Simulation summary

## hydroxylated monoclinic HfO2 (-111) facet with 2.3 terminal OH and 2.3 μ-OH groups per nm², N atom (in C9H16HfN2; bonded to 2 C and Hf, and to Hf of the surface; N-C 1.38 to 1.47 Å, N-Hf 2.30 Å, N-surface Hf 2.37 Å) of the adsorbed product of the step O-Hf(C5H5)(NMe2)2* + O → O-Hf(C5H5)(NMe2)(NMeCH2)* + OH (earlier: HfCp(NMe2)3 binds at O-H and loses NMe2 as HNMe2), coverage 0.76 per nm²
HSE06 ΔSCF on r2SCAN+rVV10 geometries results
remark: not checked against measurements; the product may have lower forms
nitrogen 1s core-electron binding-energy shift relative to N bonded to 2 C and Hf in gaseous HfCp(NMe2)3, averaged over 3 such atoms: 0.79 eV

## anatase TiO2(001) hydroxylated to 4.7 terminal OH groups/nm², N atom (in C2H8NOTi; bonded to H, 2 C and Ti; donating an H bond to O) of the adsorbed product of the step (O)2Ti(NMe2)2* + H2O → (O)2Ti(NMe2)(OH)* + HNMe2 (earlier: Ti(NMe2)4 binds at O-H and loses NMe2 as HNMe2, then the grafted group loses NMe2 as HNMe2 to another O-H), coverage 0.78 per nm²
r2SCAN ΔSCF on r2SCAN+rVV10 geometries results
remark: not checked against measurements; the real surface's full reconstruction is left out; one NMe2 had taken a further hydrogen beforehand, which the equation doesn't show; the product may have lower forms
N 1s CLS vs. N bonded to 2 C and Ti in gaseous tetrakis(dimethylamido)titanium(IV): 3.20 eV
initial-state part of the N 1s shift (relative to N bonded to 2 C and Ti in gaseous Ti(NMe2)4): 3.59 eV
final-state (screening) part of the N 1s shift (relative to N bonded to 2 C and Ti in gaseous Ti(NMe2)4): -0.39 eV